NiPdPt₂Fe₂(010) slab [#8], 5.7-Å-thick slab by HSE12 -> theoretical band gap 0.00 eV
AlSc₄YN₆ [#25], neutral V_N defect (site 2 of 6), 48 atoms per supercell, pure elements as reference by optB86b-vdW (remark: doubtful: it includes the strain energy of another functional's geometry) -> formation energy 2.89 eV